DFT results

1. EI fragmentation pathway PtF + e⁻ → Pt⁺ + F + 2e⁻ (gas phase): B2GP-PLYP-D3(BJ)//ωB97X-D3(BJ) (remark: not checked against measurements; includes a large, rough spin-orbit shift) thermochemical reaction threshold ΔE(0 K) 12.34 eV
2. gas-phase DEA channel ZrCl2(OH)2 + e⁻ → ZrCl2(OH) + OH⁻: PBE0-D3(BJ)//ωB97X-D3(BJ) (remark: not checked against measurements) thermochemical reaction threshold ΔE(0 K) 3.67 eV
3. the gas-phase dissociative electron attachment e⁻ + AsH2Br → AsH2⁻ + Br: CCSD(T)//ωB97X-D3(BJ) (remark: not checked against measurements) thermochemical reaction threshold ΔE(0 K) 1.31 eV
4. the gas-phase ion-pair formation e⁻ + AsHMe2 → AsMe2⁺ + H⁻ + e⁻: ωB97M-V//ωB97X-D3(BJ) (remark: not checked against measurements) thermochemical reaction threshold ΔE(0 K) 10.03 eV
5. gas-phase dissociative ionization e⁻ + ZnMe(CH2Ph) → ZnMe + CH2Ph⁺ + 2 e⁻: B2GP-PLYP-D3(BJ)//ωB97X-D3(BJ) (remark: not checked against measurements) thermochemical reaction threshold ΔE(0 K) 9.73 eV
6. gas-phase electron-impact dissociative ionization NiHF + e⁻ → F⁺ + NiH + 2e⁻: ωB97M-V//ωB97X-D3(BJ) (remark: not checked against measurements) thermochemical reaction threshold ΔE(0 K) 21.71 eV
7. electron-induced heterolytic cleavage GeH3I → GeH2I⁺ + H⁻ in the gas phase: B2GP-PLYP-D3(BJ)//ωB97X-D3(BJ) (remark: not checked against measurements) thermochemical reaction threshold ΔE(0 K) 10.48 eV
8. gas-phase negative ion formation via e⁻ + IrHCl3 → IrCl3⁻ + H: B2GP-PLYP-D3(BJ)//ωB97X-D3(BJ) (remark: not checked against measurements; a ground state's spin is unsure) thermochemical reaction threshold ΔE(0 K) -0.72 eV
9. dissociative electron capture by gaseous CH3CF3 to give CH3CF2 + F⁻, parent molecule: 1,1,1-trifluoroethane: r²SCAN-D4//ωB97X-D3(BJ) (remark: not checked against measurements) thermochemical reaction threshold ΔE(0 K) 1.99 eV
10. gas-phase dissociative electron attachment e⁻ + SiMeF3 → SiMeF2 + F⁻: CCSD(T)//ωB97X-D3(BJ) (remark: not checked against measurements) thermochemical reaction threshold ΔE(0 K) 3.77 eV
11. gas-phase dissociative electron attachment e⁻ + nPrOH → CH2CH2OH + CH3⁻, parent molecule: 1-propanol: B2GP-PLYP-D3(BJ)//ωB97X-D3(BJ) (remark: not checked against measurements) thermochemical reaction threshold ΔE(0 K) 3.75 eV
12. gas-phase dissociative electron attachment e⁻ + GaMe2(CH2Ph) → GaMe(CH2Ph)⁻ + CH3: r²SCAN-D4//ωB97X-D3(BJ) (remark: not checked against measurements) thermochemical reaction threshold ΔE(0 K) 1.60 eV
13. gas-phase electron-impact dissociative ionization SbOBr3 + e⁻ → Br⁺ + SbOBr2 + 2e⁻: ωB97M-V//ωB97X-D3(BJ) (remark: not checked against measurements) thermochemical reaction threshold ΔE(0 K) 13.73 eV
14. gas-phase dissociative electron attachment e⁻ + Al(allyl)2 → Al(allyl) + allyl⁻: CCSD(T)//ωB97X-D3(BJ) (remark: not checked against measurements) thermochemical reaction threshold ΔE(0 K) 0.69 eV
15. gas-phase dissociative electron attachment e⁻ + GaF3(NHMe2) → GaF3⁻ + HNMe2: PBE0-D3(BJ)//ωB97X-D3(BJ) (remark: not checked against measurements) thermochemical reaction threshold ΔE(0 K) -0.07 eV
16. the gas-phase ion-pair formation e⁻ + TeO2F2 → TeO2F⁺ (rearranged) + F⁻ + e⁻: CCSD(T)//ωB97X-D3(BJ) (remark: not checked against measurements) thermochemical reaction threshold ΔE(0 K) 10.25 eV